DFT results

HSE gives Sr2CO4 [Pnma] a theoretical band gap of 7.16 eV.
HSE predicts that gallium aluminum iridium oxide (Ga2Al5IrO12) [P-1] (carriers: electrons) has a HSE06 electron effective mass along the lightest direction of 0.39 m₀, a me* (HSE06, heaviest direction) of 0.45 m₀, an assured DOS mass md* for electrons from HSE06 of 0.40 m₀, an electron Fermi-surface complexity factor calculated with the HSE06 hybrid functional of 1, an assured electron complexity factor (HSE06) of 1 and a minimum same-k energy spacing from the lowest conduction band to the next near the conduction band minimum in HSE06 of 0.83 eV.
r²SCAN gives nickel chromium oxide (Ni5Cr2O8) [P-3] a ΔHf of -1.56 eV atom⁻¹.
r²SCAN predicts that the (213) surface of MgTiPt2 intermetallic [I4/mmm] has a surface energy per unit area of 1.62 J m⁻².
r²SCAN gives RbLa4As2Te3 [P63/mmc] a ΔHf of -1.81 eV atom⁻¹.
HSE gives zinc-blende AlAs [F-43m] a theoretical lowest direct bandgap of 2.93 eV. Measurements on it find a smallest direct gap of 2.95 eV (zincblende, 300 K).
r2SCAN+rVV10 predicts that TiS2 [R-3m] has a theoretical density of 3.22 g/cc, an E_hull (compound itself excluded from the hull) of 39 meV/atom, a cohesive energy (E_coh) of 5.17 eV atom⁻¹ and a N(EF) of 0.07 per eV per atom. In the lab, TiS2 (P-3m1) shows a cohesive energy of 4.94 eV per atom (heats of formation). In the lab, TiS2 (hexagonal, P-3m1) shows a density of 3.22 g/cm³.
r²SCAN predicts that the (201) surface of α-Fe6Ga5 has a surface energy per unit area of 1.66 J m⁻².
r2SCAN+rVV10 predicts that wurtzite cadmium(II) telluride [P6_3mc] has a Wulff-averaged surface energy of 0.39 J m⁻² and a flatness of the crystal's equilibrium form of 1.
the study of doping limits (r2SCAN+rVV10, against HSE06's band edges) gives ordered GaSe0.25S0.75 [R3m] a p-type doping limit relative to the valence band maximum of -0.54 eV, an n-type doping limit below the conduction band minimum of -0.24 eV and a larger of the n-type and p-type doping limits of -0.24 eV.
r²SCAN predicts that RuIr3 intermetallic [P6_3/mmc] has a Wulff-averaged surface energy of 2.76 J m⁻², a relative area of the most exposed facet family in the Wulff construction of 40 %, a flatness of the crystal's equilibrium form of 1.04, an elongation of the Wulff shape of 1, an ECS sphericity of 0.95 and a ΔEf (5 nm particle) of 0.305 eV atom⁻¹.
r²SCAN predicts that Y2NiAg2 intermetallic [I4/mmm] has a magnetic moment per atom of 0.00 μB per atom.
r2SCAN+rVV10 gives Cs2TaNiAs2 [P-4m2] a largest atom-resolved magnetic moment of 0.09 Bohr magnetons, a magnetisation μ0M of 0.04 T and a Fermi-level spin polarization magnitude of 2 %.
GGA-PBEsol predicts that scandium niobium silicide (Sc3Nb2Si3) [P6_3/mcm] has a ΔHf of -0.80 eV atom⁻¹.
r²SCAN predicts that the (001) surface of cesium platinum germanide (CsPt2Ge2) [Imma] has an E_vac − EF of 1.16 eV.
r2SCAN+rVV10 gives the (100) surface of bismuth gallium fluoride (BiGaF8) [C2/m] an E_vac − E_VBM (semilocal DFT) of 10.41 eV and a χ (semilocal DFT) of 8.00 eV.